Calculated properties

ωB97M-V//ωB97X-D3(BJ) gives gaseous WCl3(NH2) (name: amidotrichlorotungsten) (remark: not checked against measurements) a VIE of 7.88 eV, a first adiabatic ionization energy of 7.47 eV, a vertical electron affinity of 1.16 eV, an adiabatic electron affinity of 2.01 eV and a vertical detachment energy of the anion of 2.83 eV. CCSD(T)//ωB97X-D3(BJ) gives gaseous GeO (name: germanium monoxide) a VIE of 11.24 eV. ωB97M-V//ωB97X-D3(BJ) predicts that gaseous SOF (name: fluorooxosulfur) (remark: not checked against measurements) has a VIE of 10.01 eV, a first adiabatic ionization energy of 9.74 eV, a vertical electron affinity of 0.99 eV and a vertical detachment energy of the anion of 1.63 eV. PBE0-D3(BJ)//ωB97X-D3(BJ) predicts that gaseous HfMeCl2 (name: dichloro(methyl)hafnium) (remark: not checked against measurements) has a VIE of 7.67 eV, a first adiabatic ionization energy of 7.22 eV, a vertical electron affinity of 0.91 eV, an adiabatic electron affinity of 0.92 eV and a vertical detachment energy of the anion of 1.02 eV.